Q: What does PBE+D3(BJ) give for a 2D form of Sb3Ga3Se6Te2S (remark: doubtful: it includes the strain energy of another functional's geometry)?
A: The energy of mixing from SbGaSe2Te and SbGaSe2S as such sheets is -3.738 meV/atom.